First-principles data

DFT-r2SCAN gives the titanium niobium aluminum boride TiNbAlB6 (space group P-6m2) a volume per atom of 8.7 Å³ per atom. DFT-r2SCAN gives the rubidium rhenium oxide Rb4Re2O9 (space group C2) a volume per atom of 19.0 Å³ per atom.